Simulation summary

Crystal  Case  Functional  Remark  Result
β-Si3N4  substitutional Mn on the Si site  r2SCAN with HSE06 band edges  such peaks were too low in GaN; this method missed its lab check on levels  peak emission energy Eem for hole capture at charge -2 (if radiative) 2.56 eV
a-In–Ga–Zn–O with cation ratio In:Ga:Zn = 5:1:6  O atom (of a hydroxyl; neighbours Zn at 2.01 Å (which has 4 O), In at 2.17 Å (5 O), Zn at 2.32 Å (5 O); H at 0.990 Å; 0.99 Å from the defect) at interstitial H (charge +1; as a hydroxyl; nearest metals Zn at 2.4 Å, Zn at 2.4 Å, In at 2.5 Å, Zn at 2.8 Å and In at 2.9 Å)  LAK on r2SCAN geometries  such values missed their lab check; a learned potential made the glass  C_Q(¹⁷O) -4.38 MHz; asymmetry parameter η of the electric field gradient tensor 0.43
CF3C(O)2CHC(O)O on Cu(111)  -  RPBE//rev-vdW-DF2  the same calculation in rev-vdW-DF2 missed its lab check  formation energy referenced to gas-phase H2O, CH4, HF and H2 11.72 eV
methylated a-SiO2 (SiOCH model) with 2.8 Si-CH3 and 1.4 OH per nm²  butyltrihydroxysilane adsorbed, 1.45 nm² of surface per supercell  transition-state theory on ωB97M-V//r2SCAN+rVV10  not checked against measurements; one patch of a glass that a learned potential made; the slab may have a lower form  Arrhenius Ea for molecular desorption at 250 °C 1.06 eV; log10(k_des/s⁻¹) for molecular desorption at 150 °C 7.1; log10(k_des/s⁻¹) for molecular desorption at 250 °C 9.6; log10(k_des/s⁻¹) for molecular desorption at 350 °C 11.2; log10(k_des/s⁻¹) for molecular desorption at 450 °C 12.4